Computed values

1. hexagonal boron nitride (P6_3/mmc, No. 194), hexagonal layered structure stretched along [10-10], all other stress components relaxed: r2SCAN+rVV10 distance between the B-N neighbours that the load stretches most (at 0% tensile strain) 1.443 Å, distance between the B-N neighbours that the load stretches most (at 1% tensile strain) 1.454 Å, distance between the B-N neighbours that the load stretches most (at 2.5% tensile strain) 1.471 Å, distance between the B-N neighbours that the load stretches most (at 5% tensile strain) 1.505 Å, distance between the B-N neighbours that the load stretches most (at 7.5% tensile strain) 1.541 Å, distance between the B-N neighbours that the load stretches most (at 10% tensile strain) 1.584 Å